First-principles data

Task: estimate the DFT (r2SCAN) result for Al3PAs2 (Cmc21) (remark: without LO-TO splitting).
Answer: highest-frequency Γ mode without LO–TO splitting 424 cm⁻¹

Task: estimate the rVV10 result for LiH3SO (C2/m).
Answer: volume 12 A^3/atom

Task: estimate the DFT (LDA) result for Ni2WCu (P4/mmm).
Answer: E_form 0.0 eV atom⁻¹

Task: estimate the r2SCAN+SOC result for CaScCu2Pb2 (P-3m1) (+0.5% biaxial strain in the (0001) plane).
Answer: volume 22 A^3/atom

Task: estimate the HISS result for HfCrSi2C4 (P3m1).
Answer: lowest zone-center optical phonon frequency (negative if imaginary) 51.77 cm⁻¹

Task: estimate the DFT (PBEsol) result for MgPbHg2S4 (I-42m).
Answer: conduction-band effective mass 0.38 m₀

Q: What does DFT (PBEsol) give for CaHfNbIr2 (I-4m2) (in the CaTiNbIr2 lattice)?
A: The electrical resistivity at 300 K is 26 μΩ·cm.

Q: What does DFT (r2SCAN) give for ZnIn2SnO6 (R3) (uniaxial [0001] strain of +2.4%, laterally clamped)?
A: The ⟨dNN⟩ is 2.059 angstrom, the distance from zinc to the closest atom in its first coordination shell is 2.034 angstrom and the d_max from Zn to its first coordination shell is 2.034 angstrom.

Task: estimate the SCAN+rVV10 result for V2SiMoC4 (P3m1) ((0001) biaxial strain, ε = -1%).
Answer: volume 11 A^3/atom

Q: What does hybrid DFT (HSE06) give for ordered AlP0.25As0.5Sb0.25 (I-42m) (uniaxially strained by +2% along [100])?
A: The volume is 24 A^3/atom.

Task: estimate the DFT (PBEsol) result for CuAu2AsSe4 (I-42m) (remark: doubtful: the cell and its end members may not have kept one structure).
Answer: mixing energy relative to Cu3AsSe4 and Au3AsSe4 in the I-42m structure 14.27 meV/atom

Q: What does DFT (PBEsol) give for ScInZnSe3 (Cmcm) (+2% biaxial strain in the (010) plane) (remark: without LO-TO splitting)?
A: The highest-frequency Γ mode without LO–TO splitting is 251 cm⁻¹.

Task: estimate the B3LYP result for Cu3VS3Se (R3m) (uniaxially strained by -0.75% along [11-20]).
Answer: volume 22 A^3/atom

Q: What does DFT (r2SCAN) give for Mo3N (P6322) (in the Ti3N lattice) (remark: without LO-TO splitting)?
A: The highest-frequency Γ mode without LO–TO splitting is 545 cm⁻¹.

Task: estimate the hybrid DFT (HSE06) result for Ga5N2PSbAs (Cm).
Answer: volume 18 A^3/atom

Task: estimate the CAM-B3LYP result for ordered Al0.25Ga0.75P0.5Sb0.5 (C2) ((100) biaxial strain, ε = -1%).
Answer: calculated minimum vertical band gap 4.303 eV